clinopyroxene zinc metasilicate; r2SCAN; high-frequency dielectric constant: 3.05; phonon contribution to the static permittivity: 5.17; refractive index (RI): 1.75; birefringence Δn: 0.050; optical reflectivity at photon energies below E$_{g}$: 0.074; electronic part of the polarisability (α$_{el}$): 5.38 Å³ per formula unit [expt.: ZnSiO3 (amorphous): refractive index 1.65 (at 589 nm)]
tetragonal NdPt$_{3}$B (No. 99); r2SCAN with spin–orbit coupling (remark: The undoped crystal's own electrons and holes change the coefficient by 10 μV/K or more up to 10²¹ per cm³ at 300 K, up to 10²¹ at 600 K and up to 10²¹ at 900 K, and the second set's often at heavier doping and lower temperature too. Those values, of which some even have their sign reversed, hang on the overlap, and on giving electrons and holes the same relaxation time. r2SCAN can close a real gap. In the DFT code and without spin-orbit coupling, HSE06 gives these bands no gap); intrinsic a-axis conductivity normalised by the relaxation time τ at 300 K: 270 ×10¹⁸ per Ω m s; intrinsic a-axis conductivity normalised by the relaxation time τ at 600 K: 270 ×10¹⁸ per Ω m s; intrinsic a-axis conductivity normalised by the relaxation time τ at 900 K: 270 ×10¹⁸ per Ω m s; intrinsic c-axis conductivity per unit relaxation time (σ$_{c}$/τ) at T = 300 K: 320 ×10¹⁸ per Ω m s; intrinsic c-axis conductivity per unit relaxation time (σ$_{c}$/τ) at T = 600 K: 320 ×10¹⁸ per Ω m s; intrinsic c-axis conductivity per unit relaxation time (σ$_{c}$/τ) at T = 900 K: 320 ×10¹⁸ per Ω m s
chalcopyrite AgGaSe2 (I-42d); r2SCAN+rVV10; average frequency weighted by the Ag partial VDOS: 75 cm^-1; average frequency weighted by the Ga partial VDOS: 175 cm^-1; average frequency weighted by the Se partial VDOS: 156 cm^-1
trigonal CaAl$_{2}$Ge$_{2}$ (No. 164), holes; HSE06 with spin–orbit coupling; S at carrier concentration 1e+18 cm⁻³ and T = 300 K: -64 μV K⁻¹; S at carrier concentration 1e+19 cm⁻³ and T = 300 K: -57 μV K⁻¹; S at carrier concentration 1e+20 cm⁻³ and T = 300 K: 41 μV K⁻¹; S at carrier concentration 1e+21 cm⁻³ and T = 300 K: 25 μV K⁻¹
monoclinic V$_{2}$Cr$_{2}$C$_{3}$ (No. 12); r2SCAN; C a-axis RMS displacement at 298 K: 0.061 Å; square root of the b-axis mean-square displacement of C at 298 K: 0.057 Å; √⟨u_c²⟩ of C at 298 K: 0.061 Å
orthorhombic Cs(NH$_{3}$)NH$_{2}$ (No. 62); r2SCAN; one-dimensional rms displacement of Cs atoms at 0 K: 0.055 Å; one-dimensional rms displacement of N atoms at 0 K: 0.089 Å; one-dimensional rms displacement of H atoms at 0 K: 0.161 Å
luzonite Ga$_{0.75}$Al$_{0.25}$As (No. 215); r2SCAN; vibrational contribution to the free energy at 50 K: 36 meV atom⁻¹; vibrational contribution to the free energy at 100 K: 33 meV atom⁻¹; vibrational contribution to the free energy at 200 K: 16 meV atom⁻¹; vibrational contribution to the free energy at 298 K: -11 meV atom⁻¹; vibrational contribution to the free energy at 600 K: -136 meV atom⁻¹; vibrational contribution to the free energy at 1000 K: -361 meV atom⁻¹
monoclinic Pa$_{2}$N$_{3}$Cl (No. 12), temp. 300 K; r2SCAN+rVV10; κ$_{L}$,a: 1.4 W m-1 K-1; κ$_{L}$ along b: 9.1 W m-1 K-1; lattice thermal conductivity along [001]: 7.8 W m-1 K-1
ZrTiO4 (P2/c), at 300 K; r2SCAN; κ$_{L}$,a: 7.0 W m-1 K-1; κ$_{L}$ along b: 4.7 W m-1 K-1; lattice thermal conductivity along [001]: 7.7 W m-1 K-1
monoclinic PdP$_{2}$S$_{6}$ (No. 5); r2SCAN+rVV10 and r2SCAN; average ħω_LO: 36 meV
cubic K$_{2}$B$_{6}$H$_{6}$ (potassium hexahydro-closo-hexaborate) (No. 225); r2SCAN; highest polar LO phonon frequency: 2558 cm^-1
rhombohedral NiCrF$_{6}$ (No. 148); r2SCAN+U; average on-site harmonic force constant for nickel: 214 N/m; average on-site harmonic force constant for chromium: 579 N/m; average on-site harmonic force constant for fluorine: 147 N/m
Y2CrVO8 (F222); r2SCAN+U; ΔE$_{hull}$: 1 meV atom⁻¹; density: 4.27 g/cm³
monoclinic Cu$_{2}$Ge(PO$_{4}$)$_{2}$(OH)$_{2}$·4H$_{2}$O (No. 14); r2SCAN; vibrational contribution to the free energy at 50 K: 164 meV atom⁻¹; vibrational contribution to the free energy at 100 K: 163 meV atom⁻¹; vibrational contribution to the free energy at 200 K: 156 meV atom⁻¹; vibrational contribution to the free energy at 298 K: 145 meV atom⁻¹; vibrational contribution to the free energy at 600 K: 83 meV atom⁻¹; vibrational contribution to the free energy at 1000 K: -44 meV atom⁻¹
orthorhombic Y$_{2}$O$_{2}$Te (yttrium oxytelluride) (No. 70); r2SCAN; one-dimensional rms displacement of Y atoms at 0 K: 0.038 Å; one-dimensional rms displacement of O atoms at 0 K: 0.055 Å; one-dimensional rms displacement of Te atoms at 0 K: 0.038 Å
hexagonal ScZrSnC (No. 186); r2SCAN; electron-phonon coupling strength: 0.19; partial λ of the lowest three phonon branches relative to λ$_{tot}$: 19 %; critical temperature for superconductivity: 0.00 K; superconducting Tc from anisotropic theory: 0.00 K; phonon-enhanced Sommerfeld coefficient: 2.7 mJ/(K² mol of formula units); Fermi-level density of states g(E$_{F}$) summed over spin: 0.24 per eV per atom
cubic Ti$_{8}$ON$_{7}$ (No. 225); r2SCAN; average frequency weighted by the Ti partial VDOS: 263 cm^-1; average frequency weighted by the O partial VDOS: 390 cm^-1; average frequency weighted by the N partial VDOS: 540 cm^-1
triclinic PbSbF$_{7}$ (No. 2), holes; HSE06 with spin–orbit coupling; (S²σ/τ)_max at T = 300 K: 5.7 ×10¹⁰ W/(m K² s); (S²σ/τ)_max at T = 600 K: 8.8 ×10¹⁰ W/(m K² s); (S²σ/τ)_max at T = 900 K: 12 ×10¹⁰ W/(m K² s)
La5Sb3Br (P63/mcm); r2SCAN; energy below which phonons contribute half of the electrical resistivity at 77 K: 11 meV
LaAgOS (P4bm); r2SCAN; average on-site harmonic force constant for silver: 50 N/m; average on-site harmonic force constant for lanthanum: 181 N/m; average on-site harmonic force constant for oxygen: 141 N/m; average on-site harmonic force constant for sulfur: 79 N/m
Hf3SnO8 (P2); r2SCAN; hole Fröhlich coupling constant: 5.1; Fröhlich coupling constant α$_{e}$: 2.5
trigonal BaPdV$_{2}$O$_{8}$ (No. 147), temp. 300 K; r2SCAN; κ$_{L}$: 2.6 W m-1 K-1; isotope-pure lattice thermal conductivity (LTC): 2.6 W m-1 K-1; lattice thermal conductivity at a crystallite size of 100 nm: 2.0 W m-1 K-1; thermal diffusivity α (lattice only): 1.2 mm²/s; volumetric specific heat at constant volume: 2.14 MJ/(m³ K); anharmonic phonon line width in % of frequency (heat-capacity-weighted average): 2.6
monoclinic Cu$_{2}$CdSnSeS$_{3}$ (No. 8), temp. 300 K; r2SCAN; median heat-carrier MFP: 170 nm; median phonon group velocity (heat-carrying modes): 2.2 km s⁻¹; median relaxation time τ of the heat carriers: 76 ps
trigonal Sr$_{3}$Se$_{2}$S (No. 164), temp. 600 K; r2SCAN+rVV10; κ$_{L}$ along a in a single 100 nm grain: 3.2 W m-1 K-1; b-axis lattice thermal conductivity of a single 100 nm grain: 3.2 W m-1 K-1; lattice thermal conductivity κ$_{L}$ of an individual 100 nm crystallite along the c axis: 2.9 W m-1 K-1